First-principles data

Crystal & Space group & System & Method & Quadrupolar coupling constant C$_Q$ of ¹¹⁵In [MHz] & Local spin population from Voronoi analysis [electrons] \\
\hline
bixbyite indium sesquioxide & Ia$\bar{3}$, No. 206 & Rh atom occupying an In lattice site ($\mathrm{Rh_{In}}$), charge +2, spin 1, on the In site with 6 O at a mean 2.18 Å, about Ci symmetry, nucleus: In with 6 O at 2.10 to 2.27 Å, 3.87 Å from the atom with the most spin, mean of 2 alike & PBEsol on HSE06 geometries & -148 & 0.002 \\